We ran DFT (PBEsol) on Ga2Au5PdSr2 (P4mm) and found that its reflectance R at λ = 589 nm is 69.29 %, its refractive index at a wavelength of 589 nm is 1.700, its 589 nm extinction coefficient is 3.853, its refractive index at a wavelength of 193 nm is 1.262 and its 193 nm extinction coefficient is 1.587.
When MoTiHf6C6N2 (Imm2) is calculated with r2SCAN meta-GGA, the reflectance R at λ = 589 nm is 32.72 %, the refractive index at a wavelength of 589 nm is 2.532, the 589 nm extinction coefficient is 1.606, the refractive index at a wavelength of 193 nm is 2.202 and the 193 nm extinction coefficient is 1.955.
We ran GAM on Cu substituting for Zn (site 2 of 2) in MgZn7O8 (I-4m2) (1 in 14) and found that its reflectance R at λ = 589 nm is 12.96 %, its refractive index at a wavelength of 589 nm is 2.035, its 589 nm extinction coefficient is 0.375, its refractive index at a wavelength of 193 nm is 1.946 and its 193 nm extinction coefficient is 0.596.
When Cu2Pt3W (P4/mmm) is calculated with r2SCAN meta-GGA, the reflectance R at λ = 589 nm is 58.87 %, the refractive index at a wavelength of 589 nm is 3.137, the 589 nm extinction coefficient is 3.660, the refractive index at a wavelength of 193 nm is 1.522 and the 193 nm extinction coefficient is 2.045.
When a neutral vacant Mn site (VMn) in MnUO4 (Imma) (24-atom supercell) is calculated with DFT (PBEsol), the reflectance R at λ = 589 nm is 27.36 %, the refractive index at a wavelength of 589 nm is 2.999, the 589 nm extinction coefficient is 0.723, the refractive index at a wavelength of 193 nm is 1.735 and the 193 nm extinction coefficient is 1.189.
When Al2Lu5YN2 (I4/mmm) is calculated with r2SCAN meta-GGA, the reflectance R at λ = 589 nm is 53.69 %, the refractive index at a wavelength of 589 nm is 3.863, the 589 nm extinction coefficient is 3.118, the refractive index at a wavelength of 193 nm is 1.275 and the 193 nm extinction coefficient is 1.585.
We ran r2SCAN meta-GGA on YLu2AlN (P4/mmm) and found that its reflectance R at λ = 589 nm is 54.04 %, its refractive index at a wavelength of 589 nm is 3.708, its 589 nm extinction coefficient is 3.179, its refractive index at a wavelength of 193 nm is 1.391 and its 193 nm extinction coefficient is 1.676.
When Hf2AlGa5 (Cmmm) is calculated with r2SCAN meta-GGA, the reflectance R at λ = 589 nm is 53.04 %, the refractive index at a wavelength of 589 nm is 5.147, the 589 nm extinction coefficient is 2.461, the refractive index at a wavelength of 193 nm is 1.117 and the 193 nm extinction coefficient is 2.718.
We ran MS2 on SnPdSc (P-62m) and found that its reflectance R at λ = 589 nm is 51.62 %, its refractive index at a wavelength of 589 nm is 3.719, its 589 nm extinction coefficient is 2.912, its refractive index at a wavelength of 193 nm is 1.321 and its 193 nm extinction coefficient is 2.169.
When Se2Te (C2) is calculated with rev-vdW-DF2, the reflectance R at λ = 589 nm is 65.76 %, the refractive index at a wavelength of 589 nm is 4.292, the 589 nm extinction coefficient is 4.705, the refractive index at a wavelength of 193 nm is 1.202 and the 193 nm extinction coefficient is 1.221.
We ran SCAN+rVV10 on Ba2Mg6SiGe2 (Amm2) and found that its reflectance R at λ = 589 nm is 51.80 %, its refractive index at a wavelength of 589 nm is 4.130, its 589 nm extinction coefficient is 2.821, its refractive index at a wavelength of 193 nm is 0.615 and its 193 nm extinction coefficient is 1.678.
We ran r2SCAN meta-GGA on Cd3SbBr3 (Pm-3m) and found that its reflectance R at λ = 589 nm is 26.60 %, its refractive index at a wavelength of 589 nm is 2.868, its 589 nm extinction coefficient is 0.817, its refractive index at a wavelength of 193 nm is 1.468 and its 193 nm extinction coefficient is 1.145.
We ran r2SCAN meta-GGA on In substituting for Ga in CuGa2AsS2 (I-4m2) (1 in 10) and found that its reflectance R at λ = 589 nm is 26.74 %, its refractive index at a wavelength of 589 nm is 3.075, its 589 nm extinction coefficient is 0.429, its refractive index at a wavelength of 193 nm is 2.253 and its 193 nm extinction coefficient is 2.571.
When Ga5MgO8 (F-43m) is calculated with DFT (PBEsol), the reflectance R at λ = 589 nm is 4.434 %, the refractive index at a wavelength of 589 nm is 1.175, the 589 nm extinction coefficient is 0.433, the refractive index at a wavelength of 193 nm is 2.342 and the 193 nm extinction coefficient is 0.646.
When Ti3ZrN4H4 (I4mm) is calculated with MS0, the reflectance R at λ = 589 nm is 33.81 %, the refractive index at a wavelength of 589 nm is 3.719, the 589 nm extinction coefficient is 0.453, the refractive index at a wavelength of 193 nm is 2.261 and the 193 nm extinction coefficient is 1.690.
We ran vdW-DF2 on Cu4CaSrO6 (Pmm2) and found that its reflectance R at λ = 589 nm is 20.39 %, its refractive index at a wavelength of 589 nm is 1.639, its 589 nm extinction coefficient is 1.127, its refractive index at a wavelength of 193 nm is 1.528 and its 193 nm extinction coefficient is 1.077.
When Ga2LuCeO6 (R32) is calculated with DFT (PBEsol), the reflectance R at λ = 589 nm is 15.57 %, the refractive index at a wavelength of 589 nm is 2.303, the 589 nm extinction coefficient is 0.039, the refractive index at a wavelength of 193 nm is 2.868 and the 193 nm extinction coefficient is 0.827.
When Sb substituting for Bi (SbBi) in Bi4InBa (F-43m) (25% Sb substitution) is calculated with SCAN+rVV10 (remark: doubtful: the cells may differ in a second way, such as a distortion that only some of them made, so their differences needn't come from the stated change), the reflectance R at λ = 589 nm is 62.47 %, the refractive index at a wavelength of 589 nm is 2.483, the 589 nm extinction coefficient is 3.787, the refractive index at a wavelength of 193 nm is 0.612 and the 193 nm extinction coefficient is 1.855.
When a neutral Ag vacancy in L12 AgCu3 (Pm-3m) (32-atom cell) is calculated with r2SCAN meta-GGA, the reflectance R at λ = 589 nm is 67.53 %, the refractive index at a wavelength of 589 nm is 1.096, the 589 nm extinction coefficient is 3.018, the refractive index at a wavelength of 193 nm is 0.987 and the 193 nm extinction coefficient is 1.413.
We ran r2SCAN meta-GGA on Al4Cu2CoPt (I4/mmm) and found that its reflectance R at λ = 589 nm is 47.83 %, its refractive index at a wavelength of 589 nm is 3.147, its 589 nm extinction coefficient is 2.633 and its 193 nm extinction coefficient is 2.168.
We ran DFT (PBEsol) on Sc7HfAs4 (I-42m) and found that its reflectance R at λ = 589 nm is 40.66 %, its refractive index at a wavelength of 589 nm is 3.037, its 589 nm extinction coefficient is 2.044, its refractive index at a wavelength of 193 nm is 1.602 and its 193 nm extinction coefficient is 2.332.
When BaPb2BN3 (P4/mmm) is calculated with DFT (PBEsol), the reflectance R at λ = 589 nm is 36.55 %, the refractive index at a wavelength of 589 nm is 3.642, the 589 nm extinction coefficient is 1.188, the refractive index at a wavelength of 193 nm is 1.430 and the 193 nm extinction coefficient is 1.411.
We ran r²SCAN+rVV10 on SnSbSe3 (R-3) and found that its reflectance R at λ = 589 nm is 40.06 %, its refractive index at a wavelength of 589 nm is 3.995, its 589 nm extinction coefficient is 1.307, its refractive index at a wavelength of 193 nm is 1.488 and its 193 nm extinction coefficient is 1.902.
We ran r2SCAN meta-GGA on Pb4Ir (P4/nbm) and found that its reflectance R at λ = 589 nm is 62.65 %, its refractive index at a wavelength of 589 nm is 2.954, its 589 nm extinction coefficient is 4.000, its refractive index at a wavelength of 193 nm is 0.777 and its 193 nm extinction coefficient is 2.107.
When ScHf3As2 (P-4m2) is calculated with r2SCAN meta-GGA, the reflectance R at λ = 589 nm is 47.45 %, the refractive index at a wavelength of 589 nm is 3.093, the 589 nm extinction coefficient is 2.606, the refractive index at a wavelength of 193 nm is 2.035 and the 193 nm extinction coefficient is 2.167.
We ran DFT (PBEsol) on In2ZnPdIr2Ti3 (Amm2) and found that its reflectance R at λ = 589 nm is 56.13 %, its refractive index at a wavelength of 589 nm is 3.338, its 589 nm extinction coefficient is 3.408, its refractive index at a wavelength of 193 nm is 1.308 and its 193 nm extinction coefficient is 2.006.
When C substituting for N (next to 3 Nb and 3 Ta) in TaNbVN3 (P3m1) (16.7% C) is calculated with DFT (PBEsol), the reflectance R at λ = 589 nm is 47.92 % and the refractive index at a wavelength of 193 nm is 2.395.
When Sb substituting for P (SbP) (site 3 of 3) in Cu3AgCa2P4 (P-4m2) (12.5% Sb substitution) is calculated with r2SCAN meta-GGA, the reflectance R at λ = 589 nm is 29.33 %, the refractive index at a wavelength of 589 nm is 2.828, the refractive index at a wavelength of 193 nm is 1.495 and the 193 nm extinction coefficient is 1.863.
We ran r2SCAN meta-GGA on Ag5Rh4 (I4/mmm) and found that its reflectance R at λ = 589 nm is 67.76 %, its refractive index at a wavelength of 589 nm is 2.836 and its 193 nm extinction coefficient is 1.547.
We ran MS0 on GaRhHfMg (F-43m) (remark: doubtful: the k-mesh, or the interpolation on it, may be too coarse) and found that its reflectance R at λ = 589 nm is 40.04 %, its refractive index at a wavelength of 589 nm is 3.165 and its 589 nm extinction coefficient is 1.941.
We ran TASK on ilmenite-type MgGeO3 and found that its reflectance R at λ = 589 nm is 6.964 %, its refractive index at a wavelength of 589 nm is 1.717, its 589 nm extinction coefficient is 0.000, its refractive index at a wavelength of 193 nm is 2.036 and its 193 nm extinction coefficient is 0.155. In the lab, MgGeO3 (phase not stated) shows a refractive index of 1.755 (at 589 nm, middle principal value).
We ran EV93 on a neutral vacant Rb site (VRb) in MgRbBO3 (P2_13) (24-atom supercell) and found that its reflectance R at λ = 589 nm is 3.350 %, its refractive index at a wavelength of 589 nm is 1.448, its 589 nm extinction coefficient is 0.013, its refractive index at a wavelength of 193 nm is 1.798 and its 193 nm extinction coefficient is 0.084.